First-principles data

* HfZr$_2$N (#65): DFT-PBEsol transverse elastic wave velocity in the polycrystal 2.575 km s⁻¹, Θ$_D$ (elastic) 331.1 K